Simulation summary

Zr3CN in R-3 / r2SCAN / heat of formation -1.17 eV atom⁻¹
GeSi2 in I41/amd, tetragonal, +1.6% (001) biaxial strain / GFN1-xTB (tight binding) (remark: doubtful: the gap is so narrow that the bands may be crossed or inverted) / computed energy gap 0.13 eV